Computed values

a collision-limit estimate on PBE0-D3(BJ) gives the gas-phase reaction GaMe3(py) → GaMe3 + pyridine (py: pyridine) (remark: not checked against measurements) a maximum possible log10 k∞ at 200 °C, k∞ in s⁻¹ of 9.9, a maximum possible log10 k∞ at 300 °C, k∞ in s⁻¹ of 11.3 and a maximum possible log10 k∞ at 400 °C, k∞ in s⁻¹ of 12.2.